Calculated properties

Within r2SCAN+D3(BJ), stibnite (Sb₂S₃) (+1.5% biaxial strain in the (100) plane) is found to have a hole mass (harmonic mean over directions) of 0.616 m_e, an energy relative to the unstrained cell of 2.745 meV/atom and a mean in-plane stress, positive in tension of 1.218 GPa.
Ba2CrNbO6 (space group Fm-3m) (+1.6% uniaxial strain along [111], other dimensions held) was studied in r2SCAN+rVV10 (remark: not the ground state; doubtful), where its hole mass (harmonic mean over directions) equals 2.913 m_e.
Within DFT (LDA), monoclinic C₉H₆CrO₃ (space group P2₁/m, #11) (at 1 GPa) (remark: doubtful) is found to have a hole mass (harmonic mean over directions) of 9.150 m_e.
AgGaSe2 (space group Ibam) was studied in r2SCAN+D4, where its hole mass (harmonic mean over directions) equals 0.901 m_e.
Within WC, monoclinic ZnMgGeO₄ (space group Cm, #8) (remark: doubtful) is found to have a hole mass (harmonic mean over directions) of 1.808 m_e.
Within optB88-vdW, AgHSe (space group Cc) is found to have a hole mass (harmonic mean over directions) of 0.380 m_e.
trigonal Mo₂W₂SSe₇ (space group P3m1, #156) (+1% biaxial strain in the (0001) plane) was studied in r2SCAN+rVV10, where its hole mass (harmonic mean over directions) equals 1.049 m_e, its energy relative to the unstrained cell equals 2.814 meV/atom and its mean in-plane stress, positive in tension equals 2.297 GPa.
Within vdW-DF-C09, orthorhombic Li₂RbCsBr₄ (space group Imm2, #44) (+2.4% shear strain between [100] and [010]) (remark: doubtful) is found to have a hole mass (harmonic mean over directions) of 1.035 m_e.
Within r2SCAN+D3(BJ), monoclinic C₆H₄ClNO (space group P2₁, #4) (remark: doubtful) is found to have a hole mass (harmonic mean over directions) of 3.184 m_e.
tetragonal HgLiRbSe₂ (space group I-4m2, #119) was studied in vdW-DF3-opt2, where its hole mass (harmonic mean over directions) equals 0.222 m_e.
SrO (space group Pm-3m) (at 5 GPa) was studied in DFT-PBEsol (remark: doubtful: two programs disagree under PBEsol), where its hole mass (harmonic mean over directions) equals 0.754 m_e.
Within DFT-PBEsol, CaBeAsH (space group P3m1) is found to have a hole mass (harmonic mean over directions) of 0.378 m_e, a shear modulus (Hill average) of 55.52 GPa, a Young's modulus (Hill average) of 130.8 GPa, an elastic constant C11 of 172.9 GPa and an elastic constant C12 of 40.42 GPa.
orthorhombic Sc₂S₃ (space group Fddd, #70) (+2.4% biaxial strain in the (001) plane, other dimensions held) was studied in DFT-PBEsol, where its hole mass (harmonic mean over directions) equals 0.419 m_e, its energy relative to the unstrained cell equals 10.01 meV/atom and its mean in-plane stress, positive in tension equals 3.081 GPa.
Within SG4, β-cristobalite SiO₂ (space group I-42d, #122) is found to have a hole mass (harmonic mean over directions) of 2.812 m_e.
triclinic C₄Cl₄S₃ (space group P-1, #2) (at 2 GPa) was studied in rVV10, where its hole mass (harmonic mean over directions) equals 3.214 m_e.
C6H6O7 (space group P212121) (at 1.5 GPa) was studied in DFT (LDA), where its hole mass (harmonic mean over directions) equals 7.569 m_e.
Within r2SCAN+D3(BJ), trigonal Sn₂HfSSe₅ (space group P3m1, #156) (-0.75% uniaxial strain along [1-100]) is found to have a hole mass (harmonic mean over directions) of 0.515 m_e, an energy relative to the unstrained cell of 0.533 meV/atom and a uniaxial stress, positive in tension of -0.853 GPa.
Tl2PdF3Br (space group Amm2) was studied in DFT-HSE06 (remark: doubtful), where its hole mass (harmonic mean over directions) equals 1.351 m_e.
spinel CdY₂S₄ (space group Fd-3m, #227) was studied in DFT-r2SCAN, where its hole mass (harmonic mean over directions) equals 0.566 m_e.
rhombohedral ScNaO₂ (space group R-3m, #166) (on the lattice of NaYbO2) was studied in MVS, where its hole mass (harmonic mean over directions) equals 2.321 m_e.
monoclinic Al₂SrBa₂As₄ (space group C2/m, #12) was studied in DFT-r2SCAN, where its hole mass (harmonic mean over directions) equals 0.592 m_e.
Within DFT-r2SCAN, S (space group C2/c) (+1.5% shear strain between [010] and [001]) (remark: doubtful) is found to have a hole mass (harmonic mean over directions) of 0.605 m_e.
Within rVV10, monoclinic GdLaH₂I₄ (space group C2/m, #12) is found to have a hole mass (harmonic mean over directions) of 1.523 m_e and a largest spin moment on one atom of 6.797 μB.
PbBPO5 (space group P3221) was studied in mBEEF, where its hole mass (harmonic mean over directions) equals 2.163 m_e.